Computed values

[HSE12] (101̄0) ordered PbSn₂S₁.₅Se₁.₅ surface (P3̄m1), 10.8 Å film: computed VBM–CBM gap = 0.9 eV